At the HISS level, a V_O–2F complex near the a-HfO2/a-SiO2 interface in model 2 (0.3 Å deep in a-HfO2, measured from interface 1) (remark: one site in one model; shallow levels aren't counted) shows a stable charge across the gap of amorphous HfO2 of 0.00 e.